Calculated properties

[PBE] CrFe2Al in Fm-3m: mean density of states in a window of roughly ±0.2 eV centred on E_F = 0.931 states/eV per atom, average Fermi velocity = 1.267 10⁵ m/s, spin polarisation in the vicinity of the Fermi level = 87.93 %, largest on-site spin moment = 0.989 Bohr magnetons
[PBEsol] Al5GaN6 in P31m: hole effective mass (harmonic mean over directions) = 0.639 m_0, Hill shear modulus = 117.5 GPa, isotropic Young's modulus in the Voigt–Reuss–Hill (VRH) scheme = 294.8 GPa, elastic modulus C11 = 374.3 GPa, elastic modulus C12 = 135.4 GPa
[HSE06@PBE] GaAl2As3 in P3m1: calculated direct band gap = 1.912 eV
[PET-OMAD-S (machine-learned potential)] HgZnS2 in P2, monoclinic, -1.2% uniaxial strain along [001]: ΔE vs. the undeformed cell = 0.546 meV/atom, uniaxial stress σ (positive in tension) = -0.751 GPa
[PET-OMat-S+D3(BJ) (machine-learned potential)] Zn2SeTe in R3m, rhombohedral: formation energy per atom = -0.5 eV/atom
[PBEsol] Hf3Zr in Pmm2, +2.4% biaxial strain in the (010) plane: calculated energy gap = 0.0 eV
[GLLB-SC] beta-Ge3N4: calculated energy gap = 3.3 eV
[PBEsol] ZnSiO3 in Ibam, orthorhombic, -2% biaxial strain in the (100) plane: unit-cell parameter a = 9.332 angstrom, unit-cell edge length b = 10.70 angstrom, lattice constant c = 5.387 angstrom, mass per unit volume = 3.494 g cm⁻³, average nearest-neighbor distance = 1.690 angstrom, shortest Si–neighbor distance in the first coordination shell = 1.628 angstrom; vs lab value: unstrained ZnSiO3 (amorphous): density 3.86 g/cm³ (glass)